Simulation summary

O2 adsorbed on Rh(211) precovered with 1.7 acac per nm², 1.78 nm² cell, acac: acetylacetonate
functional: rev-vdW-DF2
remark: this method missed its lab check on clean surfaces; an adsorbed state may be short-lived
adsorption energy (negative if bound): -2.26 eV

isolated Ag adatom at the B-type step (triangular microfacet) on Al(111)
functional: r²SCAN+rVV10
energy at the step's foot relative to the terrace: -0.754 eV

Si dangling bond bonded to two O atoms and one Si atom near the interface between SiO$_2$ and Si(001) in model 2, 0.9 Å into the amorphous SiO2 from interface 1, total charge +1, reaction: Si-H → H in one of that atom's back bonds
functional: HISS
remark: one path at one site in one model; the bonds that change differ from those named; more than one step, with one saddle converged; the same calculation in HSE06 missed its lab check
energy of the transition state relative to the neutral passivated site alone and a hole at the valence edge of Si: 2.36 eV

HfZrO$_4$ (hafnium zirconium oxide) [Pc], W replacing Hf next to an O-site vacancy, polar orthorhombic phase, Hf and Zr in alternate (001) planes, charge +3, spin 1/2, on the O site with 2 Hf and 2 Zr at a mean 2.19 Å, about C1 symmetry, nucleus: W with 6 O at 1.81 to 2.13 Å, part of the defect and with the most spin
functional: PBEsol on HSE06 geometries
remark: transition-metal guests' couplings missed their lab check; the orbital term is left out, and may be large; the isotropic part lacks core polarization
axial ¹⁸³W hyperfine coupling b (A∥ = a + 2b): -31.7 MHz

tausonite (SrTiO$_3$), Ag replacing Ti
functional: DFT-r2SCAN
Bader charge of the Ag atom (defect charge +1): 1.58 e
Bader charge of the Ag atom (defect charge 0): 1.44 e
Bader charge of the Ag atom (defect charge -1): 1.30 e
Bader charge of the Ag atom (defect charge -2): 1.06 e
Bader charge of the Ag atom (defect charge -3): 0.73 e

bilayer of a-Al$_2$O$_3$ on top of a-SiO$_2$, O vacancy (charge +2; 2.6 Å into the amorphous Al2O3 from the interface; nearest its centre are O at 1.9 Å, Al at 2.0 Å and O at 2.3 Å) in a stack
functional: PBEsol on HSE06 geometries
remark: atoms' shifts narrowly missed their lab check; one small model of the interface
initial-state O 1s binding-energy shift caused by the defect (one atom 1.9 Å from the defect's centre): 1.60 eV
initial-state Al 2p binding-energy shift caused by the defect (one atom 2.0 Å from the defect's centre): 2.51 eV
initial-state O 1s binding-energy shift caused by the defect (one atom 2.3 Å from the defect's centre): 2.29 eV
initial-state Al 2p binding-energy shift caused by the defect (one atom 2.4 Å from the defect's centre): 1.17 eV
initial-state O 1s binding-energy shift caused by the defect (one atom 2.6 Å from the defect's centre): 1.63 eV
initial-state O 1s binding-energy shift caused by the defect (one atom 2.8 Å from the defect's centre): 1.18 eV

amorphous In-Ga oxide (In:Ga = 1:5), Ga atom (bonded to 4 O at 1.79 to 1.91 Å) (the lower in coupling of 2 such), defect-free, quenched sample 4
functional: DFT-r2SCAN
remark: such values missed their lab check; a learned potential made the glass
quadrupole coupling C_Q of ⁷¹Ga: 20.2 MHz
field-gradient asymmetry η: 0.61

amorphous ternary oxide containing indium and gallium in a mole ratio of 3 to 1, In atom (bonded to 5 O; to 6 O without the defect; 2.33 Å from the defect) at an O vacancy (charge +2; the missing O was bonded to 3 In and 1 Ga; nearest metals In at 2.2 Å, Ga at 2.2 Å, In at 2.3 Å, In at 2.5 Å and In at 3.3 Å)
functional: HSE06 on r²SCAN geometries
remark: such values missed their lab check, which had only other elements; a learned potential made the glass; the structure isn't a minimum in HSE06; the sign means little, as η is near 1
quadrupole coupling C_Q of ¹¹⁵In: -188 MHz